Calculated properties

cubic Cu5 U1 (F-43m), neutral antisite copper on the uranium sublattice (Cu_U), uranium-rich, 24 atoms/cell / PBEsol / defect formation energy -0.47 eV
YbVO4 (I41/amd), Ti substituting for Yb, 1 in 6 / r2SCAN (remark: 4f moments left out) / density of states within about 0.4 eV of the Fermi level 0.042 states/eV per atom / spin polarisation near the Fermi level 53.96 % / net spin moment of the cell 1.001 μB / largest spin moment on one atom 0.742 μB